DFT results

| compound | space group | method | volume [Å³/atom] |
|---|---|---|---|
| Hf4TiPo2 | I4/mmm | r2SCAN+D4 | 25.0 |